{"formula": "Mo2SSe3", "sg": "P-1", "case": "neutral Se vacancy (site 3 of 3), 24-atom cell", "xc": "HSE06@PBE", "calculated largest energy gap near the Fermi level [eV]": 0.797, "calculated energy gap between occupied and unoccupied states [eV]": 0.797}
{"formula": "O4SiSn", "sg": "P21", "case": "neutral vacant O site (site 2 of 4), periodic cell with 24 atoms", "xc": "LAK", "calculated largest energy gap near the Fermi level [eV]": 3.458, "calculated energy gap between occupied and unoccupied states [eV]": 3.458}
{"formula": "ZrS2 (zirconium disulphide)", "sg": "P21/c", "case": "neutral Cu in an interstitial position, periodic cell with 24 atoms", "experiment": "undoped ZrS2 (phase not stated): band gap 1.68 eV (indirect)", "xc": "GFN1-xTB (tight binding)", "calculated largest energy gap near the Fermi level [eV]": 0.874, "calculated energy gap between occupied and unoccupied states [eV]": 0.000}
{"formula": "BrClV", "sg": "Cm", "case": "Br-site S, sublattice concentration 1/12", "xc": "PBE0", "calculated largest energy gap near the Fermi level [eV]": 2.217, "calculated energy gap between occupied and unoccupied states [eV]": 1.948, "net spin magnetic moment per cell [μB]": 1, "maximum site-projected spin moment [μB]": 2.463}
{"formula": "PbSSnTe", "sg": "R3m", "xc": "WC", "calculated largest energy gap near the Fermi level [eV]": 0.285, "calculated energy gap between occupied and unoccupied states [eV]": 0.285}
{"formula": "Ge2Si3", "sg": "Cm", "xc": "HSE06@PBE", "remark": "doubtful: the k-points may have missed a band edge, or a crossing of bands", "calculated largest energy gap near the Fermi level [eV]": 1.139, "calculated energy gap between occupied and unoccupied states [eV]": 1.139}
{"formula": "tetragonal PbTiO3", "sg": "P4mm", "case": "Sc substituting for Ti, 25% Sc", "xc": "DFT (LDA)", "calculated largest energy gap near the Fermi level [eV]": 2.003, "calculated energy gap between occupied and unoccupied states [eV]": 0.000}
{"formula": "Zn2STe", "sg": "R3m", "experiment": "ZnS0.5Te0.5 (alloy): band gap 2.36 eV", "xc": "HSE06@PBE", "calculated largest energy gap near the Fermi level [eV]": 1.115, "calculated energy gap between occupied and unoccupied states [eV]": 1.115}
{"formula": "AlGa4N6Y", "sg": "P3m1", "case": "N-site C (site 6 of 6), 16.7% C doping", "xc": "PBE0", "remark": "doubtful", "calculated largest energy gap near the Fermi level [eV]": 0.827, "net spin magnetic moment per cell [μB]": 0.360, "maximum site-projected spin moment [μB]": 0.149}
{"formula": "SSeZn2", "sg": "P-4m2", "case": "neutral vacant S site, periodic cell with 32 atoms", "xc": "DFT-PBE", "calculated largest energy gap near the Fermi level [eV]": 1.762, "calculated energy gap between occupied and unoccupied states [eV]": 1.762}
{"formula": "MgZn2Te3", "sg": "Cm", "case": "neutral Te vacancy (site 1 of 6), 36-atom cell", "xc": "DFT-PBEsol", "calculated largest energy gap near the Fermi level [eV]": 1.402, "calculated energy gap between occupied and unoccupied states [eV]": 1.402}
{"formula": "anatase hafnium(IV) oxide", "case": "neutral native Hf interstitial, periodic cell with 30 atoms", "experiment": "HfO2 (phase not stated): band gap 6.0 eV (gate dielectric)", "xc": "DFT-PBE", "calculated largest energy gap near the Fermi level [eV]": 3.313, "calculated energy gap between occupied and unoccupied states [eV]": 0.922}
{"formula": "GeMg2N4Si", "sg": "Pc", "case": "N-site O (site 1 of 4), sublattice concentration 1/16", "xc": "DFT (LDA)", "calculated largest energy gap near the Fermi level [eV]": 2.411, "calculated energy gap between occupied and unoccupied states [eV]": 0.000}
{"formula": "β-carborundum", "experiment": "band gap 2.2 eV (β (cubic, diamond-type))", "xc": "PBE0", "calculated largest energy gap near the Fermi level [eV]": 2.915, "calculated energy gap between occupied and unoccupied states [eV]": 2.915}
{"formula": "HfO8Si2Zr", "sg": "I-4m2", "case": "Si-site Ga (site 1 of 2), sublattice concentration 1/6", "xc": "DFT-PBE", "remark": "doubtful: the moment doesn't fit the electron count, so bands are partly filled on this k-mesh", "calculated largest energy gap near the Fermi level [eV]": 4.496, "calculated energy gap between occupied and unoccupied states [eV]": 0.000}
{"formula": "Hf2O8SiSn", "sg": "I-4m2", "case": "neutral Sn antisite on the Hf site (4-fold site), periodic cell with 48 atoms", "xc": "PBE0@PBE", "calculated largest energy gap near the Fermi level [eV]": 5.130, "calculated energy gap between occupied and unoccupied states [eV]": 5.130}